{"compound": "Sc2GaN3", "space_group": "P2/m", "system": "on the lattice of Sc2AlN3", "method": "hybrid DFT (HSE06)", "theoretical smallest direct gap [eV]": 1.667}